First-principles data

The reaction Al-N-H* + BCl3 → Al-N-BCl2* + HCl (next cycle's ligand exchange; following N-H* + AlMe3 → N-AlMe2* + CH4 and then N-AlMe2* + NH3 → N-AlMe(NH2)* + CH4 and then N-AlMe(NH2)* + NH3 → N-Al(NH2)2* + CH4; the grafted Al is bonded to one N and two NH2 of the surface) on β-Si3N4(0001) with 6.0 NH2 and 6.0 NH per nm² (1.50 nm² cell) was studied in r2SCAN+rVV10 (remark: charges from the smooth valence density), where its transition-state Bader charge of the reacting hydrogen atom equals 0.54 e, its transition-state Bader charge of the reacting boron atom equals 2.11 e and its transition-state Bader charge of the reacting chlorine atom equals -0.74 e.

The reaction O-H* + In(EtCp) → O-In* + EtCpH (first ligand exchange) on hydroxylated bixbyite In2O3(111), with 3.4 bridging OH per nm² (1.78 nm² cell) was studied in r2SCAN+rVV10, where its transition-state Bader charge of the reacting H atom equals 0.34 e and its transition-state Bader charge of the reacting In atom equals 0.72 e.

The reaction O-H* + CrO2Cl2 → O-CrO2Cl* + HCl (first ligand exchange) on α-cristobalite SiO2(101) surface with a single-silanol density of 4.9 nm⁻² (in-plane supercell area 1.63 nm²) was studied in r2SCAN+rVV10, where its transition-state Bader charge of the reacting H atom equals 0.62 e, its transition-state Bader charge of the reacting Cr atom equals 2.07 e and its transition-state Bader charge of the reacting Cl atom equals -0.65 e.